Simulation summary

| crystal | case | functional | remark | position of the 0/-2 charge transition level relative to the valence-band maximum of 4H-SiC [eV] |
|---|---|---|---|---|
| O-vacancy defect near the SiO$_{2}$–4H-SiC(1-100) interface | site in the amorphous SiO$_{2}$ film, 1.2 Å off interface 2, CN = 2 (Si) | TASK | one site in one model; the defect moves or rebonds away from this site; the same calculation in HSE06 missed its lab check | 2.08 |